| formula | case | theory | remark | result |
|---|---|---|---|---|
| near-interface N_O plus F in an a-Al$_2$O$_3$/a-InGaZnO$_4$ stack | within non-crystalline InGaZnO$_4$, 6.5 Å from interface no. 1 | HISS | one site in one model; includes a wider rearrangement of the stack; its depth differs with its charge; an unsure charge correction; not checked against measurements | binding energy E$_b$ referenced to an isolated F atom, positive for a bound state, with the defect charge unchanged at +4 4.30 eV |
| oxygen vacancy with an added fluorine atom near the interface of orthorhombic Hf$_{0.5}$Zr$_{0.5}$O$_2$(100) deposited on amorphous SiO$_2$ | within non-crystalline SiO$_2$, 1.9 Å from interface no. 1 | HSE06 | one site in one model; not checked against measurements | binding energy E$_b$ referenced to an isolated F atom, positive for a bound state, with the defect charge unchanged at +1 6.30 eV; binding energy E$_b$ referenced to an isolated F atom, positive for a bound state, with the defect charge unchanged at 0 2.92 eV; binding energy (positive if bound) relative to a free F atom (Fermi level at mid-gap of orthorhombic Hf0.5Zr0.5O2) 4.66 eV; binding energy (positive if bound) relative to a free F atom (Fermi level at the CBM of orthorhombic Hf0.5Zr0.5O2) 6.34 eV |
| an N vacancy with added F near the interface of Al2SiO5 on GaN(0001) | 1.5 Å into the GaN from interface 1, the Ga face, (0001), of GaN against Al2SiO5 | HISS | one site in one model; its depth differs with its charge; not checked against measurements | binding energy E$_b$ referenced to an isolated F atom, positive for a bound state, with the defect charge unchanged at 0 5.36 eV; F binding energy E$_b$ (free-atom reference, positive if bound, E$_F$ at the GaN CBM) 4.56 eV |
| near-interfacial V_O defect with one F atom added, a-HfO$_2$ on a-SiO$_2$ | within non-crystalline HfO$_2$, 5.5 Å from interface no. 1 | HISS | one site in one model; not checked against measurements | binding energy E$_b$ referenced to an isolated F atom, positive for a bound state, with the defect charge unchanged at +1 7.02 eV; binding energy of F relative to a free F atom (positive if bound), Fermi level at the CBM of amorphous HfO$_2$ 5.63 eV |
| interfacial N dangling bond backed by two Si and one Ga, with F added, in Si$_3$N$_4$ on the polar faces of GaN | depth 1.1 Å in a-Si$_3$N$_4$ from interface 1 with the Ga face (0001) of GaN | HISS | one site in one model; the site was built around H, so may be tight; a lower structure may be missing; the passivant doesn't stay bonded at the defect; the defect moves or rebonds away from this site; not checked against measurements | binding energy E$_b$ referenced to an isolated F atom, positive for a bound state, with the defect charge unchanged at -1 2.14 eV; fluorine binding energy referenced to the isolated atom (Fermi energy at the center of the GaN bandgap, positive if favorable) 2.14 eV; F binding energy E$_b$ (free-atom reference, positive if bound, E$_F$ at the GaN CBM) 3.94 eV |
| normal Si-Si bond with an extra F atom near the interface of SiO$_2$ on the (001) face of Si$_{0.75}$Ge$_{0.25}$ strained to Si | 1.6 Å from interface 1 on the Si$_{0.75}$Ge$_{0.25}$ side | HSE06 | one site in one model; its depth differs with its charge; not checked against measurements | binding energy E$_b$ referenced to an isolated F atom, positive for a bound state, with the defect charge unchanged at 0 3.33 eV; F binding energy E$_b$ (free-atom reference, positive if bound, E$_F$ at the Si$_{0.75}$Ge$_{0.25}$ CBM) 3.91 eV |
| Ga dangling bond (backed by two As and one O) with added F near the interface of Al2O3 on Ga-terminated GaAs(001) | 0.5 Å into GaAs from its cation-terminated (001) underside, which forms interface 2 with Al$_2$O$_3$ | HISS | one site in one model; the site was built around H, so may be tight; a lower structure may be missing; not checked against measurements | binding energy E$_b$ referenced to an isolated F atom, positive for a bound state, with the defect charge unchanged at 0 5.61 eV; binding energy with respect to free atomic fluorine (positive if favorable) for a Fermi level at the GaAs valence band edge 4.56 eV; fluorine binding energy referenced to the isolated atom (Fermi energy at the center of the GaAs bandgap, positive if favorable) 5.37 eV; F binding energy E$_b$ (free-atom reference, positive if bound, E$_F$ at the GaAs CBM) 5.33 eV |
| C on O's site with added F near the interface of amorphous SiO2 on amorphous InGaZnO4 | 5.4 Å into the amorphous InGaZnO4 from interface 1 | HSE06 | one site in one model; includes a wider rearrangement of the stack; an unsure charge correction; its depth differs with its charge; not checked against measurements | binding energy E$_b$ referenced to an isolated F atom, positive for a bound state, with the defect charge unchanged at +4 2.93 eV; binding energy of F relative to a free F atom (positive if bound), Fermi level at the CBM of amorphous InGaZnO$_4$ 5.29 eV |